{"formula": "near-interface In_Hf in an a-HfO2/a-InGa3Zn2O8 stack", "case": "0.6 Å from interface 2 in a-HfO2, coordinated by 6 O", "xc": "HISS", "remark": "one site in one model; shallow levels aren't counted; includes a wider rearrangement of the stack", "q(EF = E_VBM), a-InGa3Zn2O8 [e]": 1, "equilibrium defect charge in the n-type limit, EF = EC of amorphous InGa3Zn2O8 [e]": -1}
{"formula": "vacant O site with 2 N occupying 2 adjacent O sites, near the amorphous Al2O3/amorphous InGa3Zn2O8 interface", "case": "0.7 Å into the a-Al2O3 from interface 1", "xc": "HISS", "remark": "one site in one model; shallow levels aren't counted; the defect moves or rebonds away from this site; includes a wider rearrangement of the stack; a more oxidized form may be more stable; a broken-symmetry spin state", "q(EF = E_VBM), a-InGa3Zn2O8 [e]": 6}